DFT results

- YCoSi2 (space group Cmcm, orthorhombic): DFT-PBEsol (remark: not checked against measurements) ballistic conductance per area (across the (001) plane) 0.772 ×10¹⁵ S/m², ballistic conductance per area (across the (100) plane) 0.639 ×10¹⁵ S/m², ballistic conductance per area (across the (010) plane) 0.331 ×10¹⁵ S/m², ballistic conductance per area (across the (110) plane) 0.628 ×10¹⁵ S/m², ballistic conductance per area (across the (101) plane) 0.714 ×10¹⁵ S/m², ballistic conductance per area (across the (011) plane) 0.757 ×10¹⁵ S/m²